With r2SCAN+rVV10, we obtain for HfTiSbSe6 (C2/m) a formation enthalpy of -1.00 eV per atom.
Calculations on Ni3BiN (P6_3/mmc) with r2SCAN+rVV10 (remark: the magnetic order is undecided) yield a largest local moment of 0.31 Bohr magnetons, a saturation magnetisation μ_0M_s of 0.00 T, a spin polarization ratio at the Fermi energy (absolute value) of 0.00 % and an energy gain of the FM state over the most stable alternative spin configuration of -2 meV per magnetic atom.
With r2SCAN+U, we obtain for Fe2GaVO6 (R3) a formation enthalpy of -2.00 eV per atom.
With DFT-r2SCAN, we obtain for BaMnO2 (I-42d) a maximal altermagnetic spin-splitting energy of 0.05 eV, an average altermagnetic spin splitting of 0.009 eV and an E(lowest non-altermagnetic order) − E(lowest altermagnetic order) of 18.3 meV per magnetic atom.
With RPBE, we obtain for CuNiF7 (P-1) (compare: mixture) a RPBE equilibrium volume of 16.71 Å3/atom, a formation energy computed using the RPBE functional of -1.248 eV per atom and a maximum atomic moment m_max at the RPBE level of 0.93 Bohr magnetons.
Calculations on Ti6Mo2Fe11 (P-6m2) with DFT-r2SCAN yield a mass per unit volume of 7.08 g/cm³, an E_coh of 4.93 eV per atom and an electronic density of states at the Fermi level N(E_F) of 0.687 per eV per atom.
Calculations on Sr2MnO3 (Immm) with DFT-r2SCAN (remark: the magnetic order is undecided) yield a magnetic moment of 0.58 Bohr magnetons per atom.
With DFT-r2SCAN, we obtain for Ti2MoCr (Cmmm) a formation enthalpy of 0.05 eV per atom.
Calculations on a (011) slab of Al2V2O7 (P-1) with DFT-r2SCAN yield a surface energy per unit area of 1.01 J/m2.
With r2SCAN+rVV10, we obtain for SnS2 (P4_2/nmc) a calculated energy gap of a single layer in vacuum of 1.95 eV.
Calculations on Rb2SrMn4P4 (I4/mmm) with r2SCAN+rVV10 yield a magnetic moment of 0.00 Bohr magnetons per atom.
With DFT-r2SCAN, we obtain for MgCo2S4 (Fd-3m) a V/N of 16.6 Å3/atom.
Calculations on MnPo2 (P-3m1) with r2SCAN+rVV10 yield a formation enthalpy of -0.23 eV per atom.
With DFT-r2SCAN, we obtain for Mg2Sc2Ti5V6N15 (C2/m) a magnetic moment of 0.00 Bohr magnetons per atom.
Calculations on Pt2Au2IrO5 (Pmn2_1) with DFT-r2SCAN yield a formation enthalpy of -0.47 eV per atom.
Calculations on Ti2O3 (Pbcn) with r2SCAN+U yield a bulk modulus K of 209 GPa. Measurements on Ti2O3 (α-Al2O3 type, R-3c) find a bulk modulus of 207.29 GPa (300 K, adiabatic, Hill average of single-crystal constants, ultrasonic pulse).